Computed values

- cyclo[CCH2CH2CHCH(O)CH2CH2CH]* + O* → cyclo[CCCH2CH2CH(O)CHCH2CH2]* + OH* on Ir(211): rev-vdW-DF2 TS C···H distance (bond cleavage) 1.42 Å, H···O distance in the TS geometry (bond making) 1.27 Å, ν‡ (magnitude of the imaginary frequency, fixed slab) 1547 cm-1, net charge on the adsorbate at the saddle point (Bader partitioning) -1.15 e, zero-point energy correction to the forward activation energy -0.18 eV
- ZB InAs, B atom occupying an As lattice site (BAs), in the q = -2 charge state: DFT-r2SCAN off-centre shift of boron relative to the lattice site 0.01 Å